Pd2LiBi (space group #123), P4/mmm chemical order, 33% hetero-pairs by DFT-PBEsol -> density 10.41 g/cm3, mean NN distance 2.780 Å
Nb3TiSe8 (space group #12) by DFT-PBE -> density 5.908 g/cm3, mean NN distance 2.553 Å, cell length a 11.72 Å, b lattice parameter 6.977 Å, c 6.586 Å, conventional unit-cell parameter β 90.42 deg
P2OSe2 (space group #129) by PBE+D3(BJ) -> density 4.768 g/cm3, mean NN distance 2.240 Å, cell length a 3.533 Å, c 13.16 Å, d_avg (P site to first-shell neighbours) 2.297 Å
SiO2 (space group Ima2), at 16 GPa by DFT-PBEsol -> density 3.058 g/cm3, mean NN distance 1.610 Å, shortest O–neighbor distance in the first coordination shell 1.605 Å, maximum distance from O to its first-shell neighbors 1.617 Å, ΔV/V -40.27 % [lab value: SiO2 (hexagonal) at ambient pressure: density 2650 kg/m³ (298 K)]
NbC (space group #187) by DFT-PBEsol -> density 7.685 g/cm3, mean NN distance 2.257 Å, cell length a 3.026 Å, c 2.858 Å, minimum distance from Nb to any other atom 2.257 Å [lab value: NbC (Fm-3m): density 7.788 g/cm³]
rhombohedral Sb (space group R-3m) by DFT-PBE -> density 6.330 g/cm3, mean NN distance 2.951 Å, cell length a 4.379 Å, c 11.54 Å, minimum distance from Sb to any other atom 2.951 Å [lab value: density 6.7 g/cm³ (rhombohedral, 293 K), a = 4.309, c = 11.273 Å (298 K)]
Al8P5As3 (space group #6) by DFT-PBE -> density 2.833 g/cm3, mean NN distance 2.399 Å, cell length a 6.474 Å, b lattice parameter 7.893 Å, c 6.830 Å, conventional unit-cell parameter β 90.00 deg
YAl3B2N6 (space group #8) by rev-vdW-DF2 -> density 3.569 g/cm3, mean NN distance 1.694 Å, cell length a 12.18 Å, b lattice parameter 2.831 Å, c 7.896 Å, conventional unit-cell parameter β 109.7 deg
Ti4InAlC2 (space group #187) by DFT-PBE -> density 5.077 g/cm3, mean NN distance 2.329 Å, cell length a 3.107 Å, c 13.98 Å, ⟨d⟩ from the C site to its 6 NNs 2.118 Å
TaO2 (space group #166) by PBE+D3(BJ) -> density 9.480 g/cm3, mean NN distance 2.080 Å, cell length a 3.043 Å, c 13.96 Å, ⟨d⟩ from the O site to its 3 NNs 2.080 Å [lab value: TaO2 (phase not stated): density 10 g/cm³ (tetragonal)]
Ca6CP2Te (space group #123) by DFT-PBEsol -> density 2.532 g/cm3, mean NN distance 2.836 Å, cell length a 5.203 Å, c 10.71 Å, ⟨d⟩ from the P site to its 6 NNs 2.666 Å
YGaN2 (space group #166) by DFT-PBE -> density 6.346 g/cm3, mean NN distance 2.276 Å, cell length a 3.313 Å, c 15.42 Å, ⟨d⟩ from the Y site to its 6 NNs 2.366 Å